Within ωB97M-V//r²SCAN+rVV10 with a CCSD(T) cluster correction, the etch step (*N)2(*NH)Si(NH2) + HI(g) → (*N)2(*NH)SiI + NH3(g) (HI replacing NH2) on (0001) surface of β-Si3N4 with 6.0 NH2 nm⁻² and 6.0 NH nm⁻² (1.50 nm² surface cell) (remark: r2SCAN+rVV10 missed its lab check on barriers; a higher saddle may lie on the way; the saddle covers only a later part of the step; the saddle may be that of another motion) is found to have an intrinsic barrier from the adsorbed state of 2.02 eV.

Within DFT (PBEsol), zirconium diffusing along a symmetric Σ3 (112)[1-10] tilt grain boundary in BCC molybdenum (remark: the same calculation in r2SCAN missed its lab check) is found to have an energy penalty for substitutional occupancy by Zr relative to its most stable state there of 0.00 eV and a relative energy of the substitutional Zr–vacancy pair on Mo sites, referenced to the most stable Zr state there of 2.20 eV.

A H interstitial defect next to a La-for-Zr substitution in ordered Hf0.5Zr0.5O2 (space group Pc, no. 7) (polar orthorhombic phase, Hf and Zr in alternate (001) planes, charge -1, spin 1/2, about C1 symmetry, nucleus: Zr with 7 O at 2.08 to 2.21 Å, 3.29 Å from the atom with the most spin) was studied in r²SCAN on HSE06 geometries (remark: not checked against measurements; this charge is never the stable one; the sign means little, as η is near 1), where its ⁹¹Zr nuclear quadrupole coupling constant (NQCC) equals -11.5 MHz.

Within DLPNO-CCSD(T)/CBS//B3LYP-D4 plus ωB97M-V/SMD solvation with no outer waters and a literature proton hydration energy, the aqueous equilibrium [Rh(NH3)(H2O)5]³⁺ ⇌ [Rh(NH3)(OH)(H2O)4]²⁺ + H⁺ (remark: the same calculation in ωB97M-V/SMD missed its lab check; the method's mean absolute error on like measurements is 4.4 log units) is found to have a dissociation constant (pKa, 25 °C) of -4.7.

Within harmonic transition-state theory on RPBE//rev-vdW-DF2, the reaction Rh(EtCp)(chd)* → Rh(chd)* + (EtCp)* on Rh(111) precovered with 1.3 (EtCp) per nm² (1.57 nm² cell, chd: 1,3-cyclohexadiene) (remark: the path may rise further; any barrier to entering the layer is left out; only an estimate, as no saddle converged; may be too fast, as any rise to the separated fragments isn't counted) is found to have a log10 γ (reaction probability per gas-phase collision with the surface, no blocking by the layer, 300 °C) of -20.7.

A Ga atom (bonded to 4 O; 3.28 Å from the defect) at an O vacancy with one H 2.5 Å away (charge -1; as H on metal; the missing O was bonded to 3 Ga; the metals nearest to the vacant site are Ga at 1.1 Å, Ga at 1.6 Å, Ga at 2.5 Å, Ga at 3.1 Å and Ga at 3.4 Å) in a-Ga2O3 was studied in r2SCAN meta-GGA (remark: not checked against measurements; a learned potential made the glass; metals trap two of the electrons; without the cell's charged background, about 0.2 eV higher per unit of positive charge; with the core hole its sign may differ), where its ΔE_B(Ga 1s, initial state) with respect to the pristine-film Ga average equals 0.03 eV and its initial-state Ga 1s core-level binding energy shift relative to the same atom in the defect-free structure equals 0.13 eV.

Within r2SCAN meta-GGA, interstitial Ti diffusion in cubic trimolybdenum silicide (space group Pm-3n, no. 223) is found to have a Bader charge of Ti in the lowest-energy configuration of 1.25 e, a Ti magnetic moment in the lowest-energy configuration of 0 μ_B, a ground-state relaxation volume of 26.3 Å^3, a closest Ti-Mo contact in the lowest-energy structure of 2.46 Å and a closest Ti-Si contact in the lowest-energy structure of 2.69 Å.

interstitial H near the GeO2/Ge(110) interface (7.7 Å into the Ge from interface 1, bonded to 2 Ge at charge +1, bonded to 1 Ge at charge -1) was studied in HSE06 hybrid DFT (remark: one site in one model; this method missed its lab check), where its isotropic 73Ge hyperfine parameter at the most spin-polarized atom in charge state 0 equals -49.5 MHz.

Al(CH3)Cl2* → Al(CH3)Cl* + Cl* on Al/Cu-terminated θ-CuAl2(101) was studied in optB88-vdW//rev-vdW-DF2 (remark: this method puts whole depositions too far uphill), where its ΔE_rxn (species adsorbed separately) equals 0.08 eV.

copper at the coincidence-lattice interface between the (111) face of Rh and the (001) face of TiN (one solute per 1.00 nm² of interface, lattice-matched at 16:11 surface cells with a 4.3° twist, mismatch strain of 2.4% and -0.8% taken up by TiN) was studied in r2SCAN meta-GGA (remark: not checked against measurements; an idealized interface, with no sites tried inside the TiN; the host has moments that may be an artifact; may not be fully relaxed), where its free-surface segregation energy of a solute from a substitutional site in bulk Rh to the TiN fracture surface (negative if bound) equals 1.90 eV.

Within PBEsol ΔSCF on r²SCAN geometries, a Zn-for-Ga substitution next to a B-for-Ga substitution in gallium mononitride (charge -1, atom: B with 4 N at 1.59 to 1.70 Å, part of the defect) (remark: such values missed their lab check, which had only other elements) is found to have a B 1s core-level binding energy shift relative to substitutional B on the Ga site in charge state 0 of -0.51 eV.

Within a mean-field microkinetic model on r²SCAN+rVV10//rev-vdW-DF2 (worse than guessing on published processes), thermal ALD of Cu on Cu(111) from Cu(hfac)(cod), then CH3CH2I, then H2 (doses: 10 Pa for 2 s then 100 Pa for 10 s then 100 Pa for 10 s, with 5 s purges, cod: 1,5-cyclooctadiene, hfac: hexafluoroacetylacetonate) (remark: this model missed its lab check; the precursor already loosens a ligand as it lands; the model has no sink for the precursor's carbon, so any that stays limits growth; self-limited growth; growth that counts as self-limited may still rise with the dose) is found to have a net Cu deposition per ALD cycle at 200 °C of 3.3 atoms/nm² and a net Cu deposition per ALD cycle at 400 °C of 1.8 atoms/nm².

H loss from SiH3N(CH3)2* to give SiH2N(CH3)2* and H* on the Si-terminated (10-12) facet of NbSi2 already carrying 6.5 Br adatoms per nm² (surface cell area 1.53 nm²) was studied in RPBE//rev-vdW-DF2 (remark: the surface itself rearranges; the layer rearranges into a higher form than its reference, and a lower one may exist; getting through the layer probably has a higher barrier; it binds differently on the clean surface), where its ΔΔE_TS (covered − clean, each vs. gas phase) equals 2.33 eV.

Within rev-vdW-DF2 on r²SCAN+rVV10 geometries, one Ar atom in InGaZnO4 (amorphous) (lowest-energy site in one cell, centered 1.12 Å from the nearest atom of the pristine glass, shortest contact Ar–O 2.69 Å) (remark: not checked against measurements; a learned potential made the glass; bonds of the glass change) is found to have an insertion energy (from the gas phase, negative when bound) of 1.66 eV.

Within ωB97X-D3(BJ), the transition state of the gas-phase abstraction Ru(CH3)Cp(CO)2 + CH3 → Ru(CH2)Cp(CO)2 + CH4 (S = 1/2 pathway) is found to have an absolute frequency of the imaginary mode of 1746 cm-1, a Hirshfeld charge of the first reactant fragment of 0.05 e and a N_α − N_β on the first reactant fragment of 0.49.

a single Sn adatom at an A step (with a square microfacet) of Ag(111) was studied in RPBE (remark: the same calculation in r2SCAN+rVV10 missed its lab check on barriers), where its upper-terrace diffusion barrier (hopping) equals 0.045 eV, its step-edge diffusion barrier (hopping along the step's foot) equals 0.274 eV, its step-descent barrier by hopping, from the upper step edge equals 0.429 eV, its ES barrier for descent by hopping, E_saddle(step) − E_saddle(terrace) equals 0.363 eV and its Ehrlich-Schwoebel (ES) barrier, exchange mechanism, as descent saddle minus terrace saddle equals -0.068 eV.

The recoil ejection of O from the surface of Ru(0001), with a quarter layer of O in hcp hollows (2×2) (single trajectory, topmost O bonded to 3 Ru atoms of the slab and given 6.322 eV of kinetic energy along the outward normal, 1.01 nm² supercell, T = 0 K) was studied in r²SCAN molecular dynamics, where its O restoring force (t = 6.41 fs) equals 4.36 eV/Å, its O restoring force (t = 14.41 fs) equals 4.35 eV/Å, its O restoring force (t = 26.23 fs) equals 1.39 eV/Å, its O restoring force (t = 39.73 fs) equals 0.64 eV/Å and its O restoring force (t = 60.73 fs) equals 0.24 eV/Å.

Within HSE06 on r²SCAN geometries, an O atom (bonded to 1 In, 1 Ga and 1 Zn; 2.54 Å from the defect) at an O vacancy holding two H (charge 0; as two H on metals; the missing O was bonded to 2 In, 1 Ga and 1 Zn; nearest metals Zn at 1.7 Å, Ga at 2.0 Å, In at 2.8 Å, In at 2.8 Å and In at 3.2 Å) in In-Ga-Zn oxide (amorphous, 3:2:1 metal atomic ratio) (remark: such values missed their lab check; a learned potential made the glass; includes a lasting rearrangement of the glass) is found to have a ¹⁷O NMR quadrupolar coupling parameter C_Q of 3.65 MHz.

the gas-phase abstraction IrH(CO)4 + NH2 → Ir(CO)4 + NH3 was studied in transition-state theory with Eckart tunneling on r²SCAN-D4//ωB97X-D3(BJ) (remark: not checked against measurements; overstated, as the saddle lies below the reactants; strong spin-orbit coupling is left out), where its log10(k_∞/cm³ molecule⁻¹ s⁻¹) at 100 °C equals -11.6, its log10(k_∞/cm³ molecule⁻¹ s⁻¹) at 200 °C equals -11.8, its log10(k_∞/cm³ molecule⁻¹ s⁻¹) at 300 °C equals -11.9 and its log10(k_∞/cm³ molecule⁻¹ s⁻¹) at 400 °C equals -12.0.

Within HISS, a Si-for-Al substitution in α-aluminum(III) oxide (space group R-3c, no. 167) (M_tot = 0 μ_B at q = +1, M_tot = 1 μ_B at q = 0) (remark: one charge is never the lowest (negative U); such values missed their lab check) is found to have an energy released on relaxing charge state +1 from the equilibrium geometry of charge state 0 to its own of 3.18 eV, an electron–phonon coupling strength (Huang–Rhys factor) in charge state +1, from the geometry of charge state 0 of 49, an accepting-mode phonon energy ħΩ for charge state +1, along the +1/0 configuration coordinate of 62 meV, an accepting-mode phonon energy ħΩ for charge state 0, along the +1/0 configuration coordinate of 46 meV and an emission linewidth at 0 K for hole capture by the 0 charge state of 0.84 eV.

A Na interstitial defect next to a substitutional Au atom in elemental silicon (charge +1, spin 1/2, about Cs symmetry, nucleus: Si with 4 Si at 2.33 to 2.36 Å, 2.33 Å from the atom with the most spin, mean of 2 alike) was studied in PBEsol on HSE06 geometries (remark: the ground state is unsure), where its spin density integrated over the atom's Voronoi cell equals 0.033 electrons.

Within rev-vdW-DF2, Rh in place of one Ir atom in the top plane of the Ir(100) surface (remark: this method missed its lab check on pure metals; the real surface reconstructs, unlike this one) is found to have a formation energy of substitutional Rh on the Ir site (referenced to the elemental solids) of -0.30 eV and a seg. energy (ref. like site at depth 3.8 Å, negative favors this site) of -0.21 eV.

Within binary-encounter-Bethe (BEB) theory on G0W0 levels//ωB97X-D3(BJ), gaseous BF3(py) (name: trifluoro(pyridine)boron) (remark: this method missed its lab check) is found to have a maximum total EI cross section of 16.9 Å².

A S-for-C substitution next to a N-for-C substitution in 4H-carborundum (4H polytype, charge +1, on the C site with 4 Si at 1.88 to 1.90 Å and the C site with 4 Si at 1.89 Å, atom: Si with 2 C at 1.85 to 1.86 Å, 1 N at 1.87 Å, 3 Si at 2.40 to 2.58 Å and 1 S at 2.48 Å, 1.9 Å from the defect) was studied in PBEsol ΔSCF on r²SCAN geometries (remark: such values missed their lab check; the frozen core may make Si's shifts 10 to 20% too large), where its Si 2p core-level shift relative to the same site in the perfect crystal equals 0.10 eV and its Si 2p BE shift referenced to the mean over Si sites in the pristine host equals 0.08 eV.

Within r²SCAN-D4//ωB97X-D3(BJ), the gas-phase dissociative electron attachment e⁻ + W(CO)5(py) → W(CO)4(py)⁻ + CO (py: pyridine) (remark: not checked against measurements) is found to have a thermochemical reaction threshold ΔE(0 K) of 0.14 eV.

Within PBEsol ΔSCF on r²SCAN geometries, an O atom (bonded to 4 Hf at 2.09 to 2.49 Å; 3.9 Å from the defect's centre; 4.2 Å into the amorphous HfO2 from the electrode's outer plane) at interstitial O (1.2 Å outside the electrode's outer plane) in a stack of Ti3AlC(001)/amorphous HfO2/Ti3AlC(001) (remark: atoms' shifts narrowly missed their lab check; one small model of the interface; includes a wider rearrangement of the stack; the stack's own moments are left out; the oxide's binding energies are probably too high) is found to have an O 1s core-electron binding energy (CEBE) from the Fermi level, with one-line calibration to experiment of 531.59 eV.

An Al vacancy defect next to a Mg-for-Al substitution in aluminium nitride (M_tot = 3 μ_B at q = -1, M_tot = 2 μ_B at q = -2) was studied in HSE06 hybrid DFT (remark: the spin is unsure; the pair isn't bound at some charges; such barriers missed their lab check, and real ones can be far lower), where its Marcus hole-capture barrier, q = -2 equals 1.14 eV.

Si(CH2Cl)(CH3)2-OSiH3 (cluster model of a silylated oxide or low-k film) undergoing Si-O bond cleavage in water by HF with H3O⁺ (1 M pre-complexed etchant, +3 explicit H2O, direct reaction, no adduct formed) was studied in B3LYP-D4/C-PCM (remark: this method missed its lab check), where its Gibbs energy change at 25 °C on going from the structure at the foot of the ωB97M-V barrier to the one at its top equals 95.4 kJ mol⁻¹.

The removal of one surface atom as H2O(g) on HCl/Y2O3(111) (bixbyite phase, coverage 9.3 nm⁻², clean starting surface) (1.94 nm² surface cell) was studied in r²SCAN+rVV10 (remark: not checked against measurements; a rebuilt layer, which a real surface needn't reach; an upper bound), where its lowest removal energy found among the sites, with any ligands supplied by the surface equals 0.90 eV.

Within TASK on r²SCAN+rVV10 geometries, a shorted Pt(111)/w-Al0.67Sc0.33N(0001)/Au(111) stack, listed bottom/film/top (8 cation planes thick, ordered alloy with zigzag chains of the rarer cation, fcc Pt and fcc Au strained to fit the film, abrupt single-domain model) (remark: not checked against measurements; such voltages were far off in lab checks, mostly with the wrong sign) is found to have a V_bi at D = 0 (top electron barrier minus bottom) of -0.08 V.

The reaction O-AlMeCl* + H → O-AlMe* + HCl (ligand's removal by a hydrogen atom; following O-H* + AlMe2Cl → O-AlMeCl* + CH4; the grafted Al is bonded to one O and one OH of the surface) on (101) face of α-cristobalite (SiO2) bearing 4.9 single silanols (≡Si–OH) per square nanometre (1.63 nm² supercell) was studied in HSE06-D3(BJ)//r²SCAN+rVV10, where its computed HOMO–LUMO gap of the thin slab before reaction (including surface states) equals 6.39 eV, its top of the slab's occupied states referenced to vacuum before the step equals -7.99 eV, its slab LUMO energy relative to vacuum before the reaction step equals -1.60 eV, its computed thin-slab E_g at the TS including surface states equals 2.15 eV, its computed E_gap (thin slab, incl. surface states, after reaction, any gas product removed) equals 2.53 eV and its slab HOMO energy vs. vacuum after reaction (any gas-phase product removed) equals -4.82 eV.

Within a mean-field microkinetic model on r²SCAN+rVV10//rev-vdW-DF2 (worse than guessing on published processes), thermal ALD of Pt on Pt(111) from Pt(CH3)2(cod), then CH3CH2I, then H2 (doses: 10 Pa for 2 s then 100 Pa for 10 s then 100 Pa for 10 s, with 5 s purges, cod: 1,5-cyclooctadiene) (remark: this model missed its lab check; the precursor already loosens a ligand as it lands; the model has no sink for the precursor's carbon, so any that stays limits growth; no growth of Pt, with solid C favoured; that may be false, as this functional puts deposition too far uphill) is found to have a net Pt deposition per ALD cycle at 200 °C of 0.00 atoms/nm².